Calculated properties

Na2LuMoO4(PO4) (Ibca), N on O's site, site 16f at 0.04 0.13 0.77 by r2SCAN with HSE06 band edges (remark: further charges may be stable) => charge-state transition level (0/-) referenced to the VBM 2.59 eV, charge-state transition level (0/-) under the CBM 3.12 eV